amorphous SiO2 with 4.1 Si-CH3 per nm², band of the symmetric Si-C stretch of CH3 bonded to Si (one mode per cell), A_cell = 1.5 nm²
functional: rev-vdW-DF2
remark: not checked against measurements; one small patch, and a learned potential made the glass; less sure, as it couples to atoms that were held
out-of-plane IR intensity per cell: 2.5 km/mol